T-phase (P42/nmc) ZrO2 (101) film with 6 layers of metal ions and vacuum on both sides, indexed on a 3.6 × 3.6 × 5.2 Å cell, with 2 H2O taken up on each face, doped with 1 Si for Zr per 45 Å² cell, dopants in the second cation layer by r2SCAN+rVV10 (remark: not checked against measurements) => effective coordination number averaged over Si sites 4.0, mean Si–ligand bond length 1.678 angstrom, average q_Bader(Si) 3.20 e, average bond vector change in regions remote from the dopants 0.04 angstrom